At the r2SCAN level, Ag at the Σ3 (111)[1-10] symmetric tilt grain boundary in bcc W (one solute atom per 0.70 nm²) (remark: not checked against measurements) shows a surface segregation energy from a substitutional site in bulk W, solute at its most stable site on either fracture surface (negative if bound) of -3.00 eV.